DFT results

Ce2Ni2Sn (Immm) by r²SCAN => average interband ε₂ between 800 and 2500 nm 35
monoclinic LiSn$_{2}$F$_{5}$ (#9) by r2SCAN shifted to the HSE06 gap => long-wavelength refractive index 1.81, ε$_{∞}$ 3.27, RI at 589 nm 1.86, long-wavelength Δn 0.075, refractive-index anisotropy at 589 nm 0.096, reciprocal dispersive power 21
orthorhombic Zr$_{2}$CoB$_{6}$ (#55) by r²SCAN => electric field gradient V$_{zz}$ at Co 2.76 ×10²¹ V/m², EFG asymmetry parameter η at the Co site 0.30, abs(C$_{Q}$) for Co 28.0 MHz, max. NQR freq. (Co) 5.95 MHz
triclinic C$_{22}$H$_{36}$MnN$_{6}$O$_{12}$ (#2) by r2SCAN+rVV10 => electron effective mass m$_{n}$* (density of states) 4.4 m0, electron effective density of states (Nc) at room temperature 2.3e+20 cm^-3, CB1–CB2 separation within the CBM spin channel 0.24 eV, separation between the spin-up and spin-down conduction band minima 0.02 eV, effective mass of holes 31 m0, hole DOS mass m$_{dh}$ 8.7 m0
cubic CaYCuZn (#216) by r²SCAN => optical absorption per unit volume of a small spherical particle in water between 400 and 700 nm 28 μm²/μm³, optical absorption per unit volume of a small spherical particle in water between 700 and 1350 nm 8.2 μm²/μm³
Br6In2RbU (R3) by r2SCAN+U shifted to the HSE06 gap => lowest photon energy with direct absorption coefficient α$_{dir}$ ≥ 1 μm⁻¹ 3.00 eV, calculated absorption onset energy minus bandgap 0.09 eV, lowest photon energy with direct absorption coefficient α$_{dir}$ ≥ 10 μm⁻¹ 4.43 eV, absorption coefficient at 589 nm from direct transitions 0.00 per μm, theoretical maximum power conversion efficiency of a 0.5 μm thick solar cell from direct absorption 4.3 %
CuSnSbO6 (P42nm) by r2SCAN shifted to the HSE06 gap => calculated absorption onset energy minus bandgap 0.25 eV, lowest photon energy with direct absorption coefficient α$_{dir}$ ≥ 10 μm⁻¹ 2.69 eV, absorption coefficient at 589 nm from direct transitions 0.00 per μm, theoretical maximum power conversion efficiency of a 0.5 μm thick solar cell from direct absorption 11.4 %
monoclinic Ti$_{5}$VC$_{6}$ (#12) by r²SCAN => real relative permittivity (n² − k²) at 633 nm 11, imaginary part of the dielectric function at 633 nm 20
HfCoPdGa (F-43m) by r²SCAN => heat of formation -0.56 eV atom⁻¹
monoclinic C$_{6}$H$_{10}$N$_{4}$O$_{6}$ (#15) by r2SCAN + spin-orbit coupling => valence-band spin splitting 0.00 meV, valence-band spin-splitting coefficient α 0.00 eV Å, spin-orbit-induced spin splitting in the conduction band 0.00 meV, spin-splitting coefficient α for conduction electrons 0.00 eV Å
orthorhombic Ba$_{4}$PdAu$_{3}$ (#25) by r²SCAN => bulk modulus K 33 GPa
orthorhombic Ca$_{2}$SnTe$_{3}$ (#71) by HSE => calculated band gap E$_{g}$ 1.55 eV
trigonal TlYHgF$_{6}$ (#149) by r²SCAN => E(VB) − E(VB−1) 0.89 eV
triclinic C$_{24}$H$_{40}$CoN$_{2}$Si$_{2}$ (#2) by r2SCAN+rVV10 shifted to the HSE06 gap => calculated absorption onset energy minus bandgap 1.53 eV, lowest photon energy with direct absorption coefficient α$_{dir}$ ≥ 10 μm⁻¹ 3.86 eV, absorption coefficient at 589 nm from direct transitions 0.00 per μm, theoretical maximum power conversion efficiency of a 0.5 μm thick solar cell from direct absorption 1.0 %
trigonal Ba$_{3}$Fe$_{2}$RhO$_{9}$ (#164) by r²SCAN => MFA critical temperature T$_{c}$ 925 K, Curie–Weiss θ -744 K
CaNiZnSi2 (I-4m2) by r²SCAN => electric field gradient V$_{zz}$ at Si 0.85 ×10²¹ V/m², EFG asymmetry parameter η at the Si site 0.98